crystal  system  theory  remark  result
underdense amorphous InGaZnO₄ of density 5.53 g/cm³  O atom (bonded to 1 In, 1 Ga and 1 Zn; 3.29 Å from the defect) at interstitial H (charge +1; as a hydroxyl; nearest metals Zn at 2.6 Å, In at 2.7 Å, In at 2.8 Å, Ga at 3.2 Å and Ga at 3.2 Å)  HSE06 on r2SCAN geometries  such values missed their lab check; a learned potential made the glass; includes a lasting rearrangement of the glass  ¹⁷O quadrupole coupling C_Q (eQV_zz/h) 3.87 MHz
amorphous SiO₂ surface with an OH density of 4.1 nm⁻²  reaction [CH3O3S]* + HfCl4 → Cl* + [CH3O3S]HfCl3 at a full inhibitor layer of methanesulfonic acid (bound by MeSO3H + OH* → CH3SO3* + H2O; 3.4 per nm²), 1.45 nm² periodic slab, gas held at 10 Pa  transition-state theory on HSE06-D3(BJ)//r2SCAN+rVV10  not checked against measurements; one patch of a glass that a learned potential made; the slab has a lower form; with estimated vibrations  log10 of the net rate per site in s⁻¹ at 150 °C, ignoring competing reactions -3.0; log10 of the net rate per site in s⁻¹ at 250 °C, ignoring competing reactions -1.5; log10 of the net rate per site in s⁻¹ at 350 °C, ignoring competing reactions -1.5
m-HfO₂  pair made of O-site C and the Cu interstitial (C_O–Cuᵢ), charge -1, at a 4-fold site of O, C1 symmetry, local vibrational mode: the only one  HSE06 at r2SCAN's lattice  its lab check passed, but had no case like this; may lie within the host's longitudinal optical band  ν_harm 865 1/cm
C2H4 adsorbed on Si(100)-(2×1), with one NH2 and one H on each dimer, and every NH2 on the same side of the row  coverage 0.85 per nm², intact  RPBE-D3//r2SCAN+rVV10  not checked against measurements; at best metastable, as a reacted form is lower in r2SCAN+rVV10  E_slab+ads − E_slab − E_ads,free -0.22 eV